Calculated properties

PBEsol gives Zr₅Ru in P4/mmm a minimum optical phonon frequency ω_min at the Γ point (imaginary modes negative) of 72.71 cm-1. PBEsol predicts that ScTiN in Pnma has a minimum optical phonon frequency ω_min at the Γ point (imaginary modes negative) of 18.49 cm-1.